HSE06 (relaxed in HSE06) gives F_i in a-In-Ga-Zn-O (In:Ga:Zn = 3:1:2) (mean over sites, Fermi level at the conduction band minimum, against ½F2) (remark: a learned potential made the glass; not checked against measurements) a formation energy (charge -1) of -2.99 eV. HISS predicts that interstitial F in amorphous In-Ga oxide (In:Ga = 2:1) (at a site where it rests at charge -1 as a fluoride ion, with F bonded to In at 2.13 Å, In at 2.25 Å, In at 2.45 Å, Fermi level at the conduction band minimum, against ½F2) (remark: a learned potential made the glass; not checked against measurements; one site in one model) has a formation energy (charge -1) of -3.63 eV. r2SCAN+rVV10//rev-vdW-DF2 gives Al/Co-terminated CoAl(110) with adsorbed CH3CCHC(CH2)O (remark: the same calculation in rev-vdW-DF2 missed its lab check; the slab's lower magnetic state isn't used) a formation energy (against CH4(g), H2O(g) and H2(g)) of 4.73 eV. HISS predicts that a substitutional fluorine impurity (F_O) in amorphous In-Ga-Zn-O of composition In:Ga:Zn = 2:1:1 (at an O site originally bonded to Zn at 1.91 Å, Zn at 1.95 Å, In at 2.18 Å, In at 2.28 Å, Fermi level at the conduction band minimum, against ½F2 and ½O2) (remark: a learned potential made the glass; not checked against measurements; one site in one model; includes a lasting rearrangement of the glass) has a formation energy (charge -1) of 1.08 eV. r2SCAN meta-GGA gives interstitial O in amorphous In-Ga-Zn oxide (In:Ga:Zn = 4:1:1) (at a site where it rests at charge 0 as a peroxide ion, with O bonded to In at 2.12 Å, Ga at 2.18 Å, and O bonded to Zn at 1.97 Å, In at 2.12 Å, Fermi level at the conduction band minimum, against ½O2) (remark: a learned potential made the glass; not checked against measurements, and a related check on crystals missed; a single hole may be bound too weakly; one site in one model; includes a lasting rearrangement of the glass; a lower form of another sort isn't counted) a formation energy (charge -1) of 0.09 eV. RPBE//rev-vdW-DF2 predicts that Mo(CO)5 on Si-terminated Mo3Si(110) (remark: the same calculation in rev-vdW-DF2 missed its lab check; a bond is so stretched that an adsorbate may be little more than its pieces) has a formation energy (against Mo(s), CH4(g), H2O(g) and H2(g)) of 9.62 eV. r2SCAN meta-GGA gives oxygen vacancy (V_O) close to the interface between amorphous HfO2 and amorphous In2O3 (0.5 Å into the amorphous In2O3 from interface 2, at a site bonded to 1 Hf + 2 In, Fermi level at the VBM of amorphous In2O3, against O2 molecules) (remark: one site in one model; not checked against measurements) a formation energy (charge +1) of 2.16 eV and a formation energy (charge 0) of 3.83 eV. RPBE//rev-vdW-DF2 gives Ta(NH2)I5 adsorbed on N-terminated ε-TaN(10-11) (remark: the same calculation in rev-vdW-DF2 missed its lab check; some starts fell apart, so it may be short-lived) a formation energy (against Ta(s), HI(g), NH3(g) and H2(g)) of -5.57 eV.